With HSE06, we obtain for the (010) surface of AgCdGaTe3 (Cm) (4.4 Å film) a surface energy of 0.17 J/m2.
Calculations on the (100) surface of Mn2Co3Al (Cmmm) (7.9 Å film) with r2SCAN+rVV10 yield a surface energy of 2.74 J/m2.
With PBEsol, we obtain for the (100) face of Pb$_{2}$HgS$_{3}$ (No. 12) (thickness t = 6.0 Å) a surface energy of 0.55 J/m2.
With r2SCAN, we obtain for the (11$\bar{2}$0) face of SrZrPI (No. 160) (thickness t = 8.1 Å) a surface energy of 0.62 J/m2.
With r2SCAN, we obtain for the (001) face of CaNi$_{4}$Ge$_{6}$ (No. 121) (thickness t = 4.4 Å) a surface energy of 1.05 J/m2.
With HSE06, we obtain for the (11-20) surface of SrInAlGe2 (P3m1) (6.5 Å film) (remark: doubtful: it includes the strain energy of another functional's geometry) a surface energy of 0.72 J/m2.
Calculations on the (100) face of LuFe$_{2}$Si$_{2}$ (No. 139) (thickness t = 7.7 Å) with r2SCAN (remark: doubtful) yield a surface energy of 2.04 J/m2.
Calculations on the (110) face of La$_{5}$PtZn$_{4}$ (No. 123) (thickness t = 10.4 Å) with r2SCAN (remark: doubtful: the cells may differ in a second way, such as a distortion that only some of them made, so their differences needn't come from the stated change) yield a surface energy of 0.81 J/m2.
Calculations on the (11$\bar{2}$0) face of MgCuAs (No. 156) (thickness t = 6.2 Å) with PBEsol yield a surface energy of 0.74 J/m2.
Calculations on the (10$\bar{1}$0) face of CaAgBi (No. 186) (thickness t = 16.7 Å) with LDA (remark: doubtful: it includes the strain energy of another functional's geometry) yield a surface energy of 0.98 J/m2.
Calculations on the (010) face of Ag$_{2}$HgGeSSe$_{3}$ (No. 8) (thickness t = 16.6 Å) with r2SCAN yield a surface energy of 0.31 J/m2.
Calculations on the (110) surface of TiTa2Te4 (C2/m) (3.5 Å film) with r2SCAN (remark: doubtful: it includes the strain energy of another functional's geometry) yield a surface energy of 0.65 J/m2.